{"formula": "CuAu3Sn4Sb4", "sg": "P-43m, #215", "xc": "AM05", "energy of mixing from AuSnSb and CuSnSb in the F-43m structure [meV/atom]": 7.122}